Ga₄CdSb₄S (space group R3m, No. 160) | HSE06 | formation energy per atom: -0.34 eV per atom
Hf₄GePN₂ (space group P6̄m2, No. 187) | LDA | density of states within about 0.2 eV of the Fermi energy: 0.270 states/eV per atom
Sn3Ge5 (space group Fmm2), Sb substituting for Ge (site 2 of 3), 1 in 20 | BEEF-vdW (remark: doubtful: it includes the strain energy of another functional's geometry) | ΔE_sub: 0.14 eV
RhV(100) surface (space group Cmmm, No. 65), 11.5 Å film | PBEsol | calculated E_gap: 0.00 eV
ZnCr₄V₅(110) surface (space group P4/mmm, No. 123), 4.1 Å film | HSE06 | work function: 4.62 eV
Al₇Ni₂Co₅ (space group P1̄, No. 2) | r2SCAN | a-axis lattice constant: 4.027 Å | unit-cell parameter b: 6.364 Å | c: 6.977 Å
Zn₂Cu₃Mg (space group P6₃/mmc, No. 194) | PET-OMat-S (machine-learned potential) (remark: without LO-TO splitting) | maximum zone-center phonon frequency (no LO-TO splitting): 273 cm⁻¹
GaInSc₄N₂ (space group P6̄m2, No. 187) | LDA | density of states within about 0.4 eV of the Fermi energy: 0.537 states/eV per atom